Computed values

Crystal & Symmetry & System & Method & Remark & Result \\
\hline
ordered AlP₀.₇₅As₀.₂₅ & Amm2, No. 38 & neutral vacancy on the P sublattice (site 1 of 4), calculated in a cell of 32 atoms & PBEsol & doubtful & calculated maximum bandgap in the neighbourhood of the Fermi energy 0.673 eV \\
InGe₆Te₈ & R3̄, No. 148 & 2D sheet, number of layers: 1 & rev-vdW-DF2 & - & calculated bandgap energy 0.00 eV \\